## Mg6CdZnO8 (C2/m), [100] axis strained uniaxially by +1.5%
PBE results
hole effective mass (harmonic mean over directions): 1.049 m0
energy difference ΔE with respect to the unstrained lattice: 1.755 meV per atom
uniaxial tensile stress (negative in compression): 3.887 GPa

## SrHfTa2O8 (Cm)
PBE results
remark: doubtful
hole effective mass (harmonic mean over directions): 2.681 m0

## PbSnO3 (P4mm), cell parameters taken from PbTiO3
GLLB-SC results
hole effective mass (harmonic mean over directions): 0.784 m0

## YNbO4 (P21/c), (100) in-plane biaxial strain of -1.5%
LDA results
remark: doubtful
hole effective mass (harmonic mean over directions): 3.613 m0

## β-Cu2HgI4 (I-42m), -1.2% uniaxial strain along [110]
LDA results
remark: doubtful: the gap is so narrow that the bands may be inverted
hole effective mass (harmonic mean over directions): 0.292 m0

## ordered Cd0.5Zn0.5Te (P-4m2), uniaxial [001] strain of +1.6%, laterally clamped
PBEsol results
hole effective mass (harmonic mean over directions): 0.153 m0
energy difference ΔE with respect to the unstrained lattice: 1.479 meV per atom
uniaxial tensile stress (negative in compression): 0.984 GPa

## Sn2Sc2Se5 (Cm)
AM05 results
hole effective mass (harmonic mean over directions): 0.515 m0

## kyawthuite (BiSbO4) (C2/c), +3.6% shear strain between [010] and [001]
PBE+D3(BJ) results
remark: doubtful
hole effective mass (harmonic mean over directions): 3.062 m0

## CuSbOSe (R3m)
r2SCAN+D4 results
hole effective mass (harmonic mean over directions): 0.474 m0

## Rb6BiAs (P4/mmm), under 3 GPa pressure
PBE+D3 results
hole effective mass (harmonic mean over directions): 0.813 m0

## Sc3GaAl2N6 (Amm2), (100) in-plane biaxial strain of +2.4%
PBEsol results
hole effective mass (harmonic mean over directions): 0.417 m0
energy difference ΔE with respect to the unstrained lattice: 13.47 meV per atom
average in-plane normal stress (+ tensile, − compressive): 7.462 GPa

## GeS2 (Ibam), (001) in-plane biaxial strain of -2.4%
r2SCAN+D3(BJ) results
hole effective mass (harmonic mean over directions): 1.601 m0
energy difference ΔE with respect to the unstrained lattice: 2.552 meV per atom
average in-plane normal stress (+ tensile, − compressive): -0.723 GPa

## ordered Sn0.25Si0.75O2 (Immm)
MS2 results
hole effective mass (harmonic mean over directions): 1.411 m0

## Cs2SrV4O12 (P4/mmm), uniaxial [001] strain of +3%, laterally clamped
r2SCAN results
hole effective mass (harmonic mean over directions): 3.217 m0
energy difference ΔE with respect to the unstrained lattice: 3.634 meV per atom
uniaxial tensile stress (negative in compression): 2.264 GPa

## ordered Ge0.0625Si0.9375 (Amm2)
optB88-vdW results
hole effective mass (harmonic mean over directions): 0.223 m0

## CsLiCdF4 (P4/mmm), on the lattice of CsLiCoF4
r2SCAN results
hole effective mass (harmonic mean over directions): 1.218 m0

## Sc3InN4 (C2/m), +2.25% biaxial strain in the (001) plane
PBEsol results
hole effective mass (harmonic mean over directions): 0.544 m0

## MgCd2Zn2O5 (C2/m)
PBE results
remark: doubtful: the gap is so narrow that the bands may be inverted
hole effective mass (harmonic mean over directions): 1.125 m0

## WMo3S3Te5 (Pm), +1.6% biaxial strain in the (001) plane
r2SCAN results
hole effective mass (harmonic mean over directions): 1.311 m0

## LaBiAl2O6 (Imm2)
PBE results
remark: doubtful
hole effective mass (harmonic mean over directions): 1.652 m0

## SrZrO3 (Pm-3m), on the lattice of SrTiO3
PBEsol results
hole effective mass (harmonic mean over directions): 0.557 m0

## MgZnGa4O8 (F-43m), +2.4% biaxial strain in the (110) plane, other dimensions held
PBE results
hole effective mass (harmonic mean over directions): 2.157 m0
energy difference ΔE with respect to the unstrained lattice: 13.75 meV per atom
average in-plane normal stress (+ tensile, − compressive): 8.411 GPa

## Na3LiAl4O8 (C2), on the lattice of LiCu3Al4O8
PBEsol results
hole effective mass (harmonic mean over directions): 2.405 m0

## wurtzite MgTe, (0001) in-plane biaxial strain of -1.5%
rSCAN results
hole effective mass (harmonic mean over directions): 0.530 m0

## Al3As2Sb (I-4m2)
AM05 results
hole effective mass (harmonic mean over directions): 0.211 m0
polycrystalline shear modulus in the Voigt-Reuss-Hill approximation: 35.41 GPa
isotropic Young's modulus in the Voigt–Reuss–Hill (VRH) scheme: 89.55 GPa
elastic constant C11: 118.0 GPa
elastic constant C12: 25.87 GPa

## ordered BeSe0.25Te0.75 (P-4m2)
rSCAN results
hole effective mass (harmonic mean over directions): 0.308 m0

## Sc2PbTiO6 (P4/mmm)
PBE results
remark: doubtful
hole effective mass (harmonic mean over directions): 0.980 m0

## B1 RbBr, (001) plane strained biaxially by +2%, remaining dimensions unchanged
PBE results
hole effective mass (harmonic mean over directions): 1.472 m0

## GeCr2SiSe6 (R3)
r2SCAN+rVV10 results
remark: doubtful
hole effective mass (harmonic mean over directions): 2.689 m0

## ordered In0.5Al0.5P (P-4m2)
LDA results
hole effective mass (harmonic mean over directions): 0.246 m0

## MgZn2O3 (Cm), [010] axis strained uniaxially by +1%
PBE results
hole effective mass (harmonic mean over directions): 0.695 m0
energy difference ΔE with respect to the unstrained lattice: 0.428 meV per atom
uniaxial tensile stress (negative in compression): 1.199 GPa

## InS, nanosheet, uniaxial strain εyy = +1.5%, y in-plane and ⊥ shortest lattice vector
PBEsol results
remark: doubtful
hole effective mass (harmonic mean over directions): 3.297 m0